{"formula": "Tl6SeI4", "sg": "P4/mnc", "xc": "DFT (LDA)", "formation energy [eV per atom]": -0.49, "experimental value": "formation enthalpy -609.7 kJ/mol (298 K, EMF)"}
{"formula": "half-Heusler NiSnZr", "sg": "F-43m, No. 216", "xc": "DFT-PBE", "formation energy [eV per atom]": -0.70}